r²SCAN predicts that the (1 0 1) surface of Pr5Tl3 (space group I4/mcm, tetragonal) (Pr-terminated, with Tl beneath) has an electron work function of 3.19 eV. r²SCAN+rVV10 with HSE06 band edges predicts that chlorine substituting for selenium in palladium diselenide (space group P21/c, monoclinic) (defect formation energy minimized over growth conditions) (remark: further charges may be stable) has a formation energy with the Fermi level at midgap of 1.18 eV. r²SCAN with HSE06 band edges gives Ni on Ag's site in KAgO (space group I4/mmm) an ε(+/0) − E_v of 1.05 eV and an E_c − ε(+/0) of 1.89 eV. r²SCAN+rVV10 gives the (001) surface of Ba6Hf5S16 (space group I4/mmm) (ending in S over Ba) an out-of-plane displacement of outer sulfur atoms (positive away from the slab centre) of 0.02 Å. r²SCAN+U predicts that the (1 1 1) surface of Sr2CrMoO6 (space group C2/m, monoclinic) (terminated by 2 O, with O beneath, from the bulk band edges) has an E_vac − E_CBM of 3.75 eV. r²SCAN gives the (1 1 0) surface of Nb6RuPd (space group Pm-3, cubic) (terminated by half a layer of Nb, with 2 Nb and RuPd beneath) an out-of-plane displacement of outer niobium atoms (positive away from the slab centre) of -0.28 Å. r²SCAN predicts that a random alloy of Ga0.875Cu0.125N (space group P63mc) has an average volume per atom of 11.4 Å³ per atom. HSE predicts that nitrogen substituting for oxygen in strontium gallate (space group P21, monoclinic) (site 2a: 0.43 0.17 0.26) has an ε(+/0) − E_v of 0.95 eV, an E_c − ε(+/0) of 3.85 eV, an ε(0/-) − E_v of 2.73 eV and an E_c − ε(0/-) of 2.08 eV.